With r2SCAN+rVV10//rev-vdW-DF2, we obtain for CH3/Ru(0001) with 1.3 EtCp nm⁻² preadsorbed (1.59 nm² cell) (remark: the same calculation in rev-vdW-DF2 missed its lab check on clean surfaces) an energy of adsorption (negative = exothermic) of -2.28 eV.
Calculations on H2O2 adsorbed on fluorinated monoclinic HfO2(001) with 7.6 bridging F per nm² (coverage 0.95 per nm², intact) with RPBE-D3//r2SCAN+rVV10 (remark: not checked against measurements; one of several forms of this termination; the surface is metastable, as it has a lower form) yield an adsorption energy, defined as E(adsorbate/surface) − E(surface) − E(free adsorbate) of -1.04 eV.